1. VWSiGe3 (space group Amm2): optB86b-vdW heat of formation -0.11 eV/atom
2. Sr2CaAl (space group P4/mmm): PBEsol+SOC (remark: doubtful: it includes the strain energy of another functional's geometry) heat of formation -0.04 eV/atom
3. Mg5ZnO6 (space group P-3m1): hybrid DFT (HSE06) (remark: doubtful: it includes the strain energy of another functional's geometry) heat of formation -2.57 eV/atom
4. AlCo2Ge2 (space group P-3m1): SevenNet-l3i5 (machine-learned potential) heat of formation -0.34 eV/atom
5. W2SiGe (space group Pmmm): hybrid DFT (HSE06) heat of formation 0.43 eV/atom
6. Cu6Mg2B (space group Fm-3m): PET-MAD-S 1.6 (machine-learned potential) heat of formation 0.01 eV/atom
7. HgCd3Te4 (space group Pmm2): DFT (LDA) heat of formation -0.31 eV/atom
8. InGaAl3P5 (space group R3m): DFT (LDA) heat of formation -0.49 eV/atom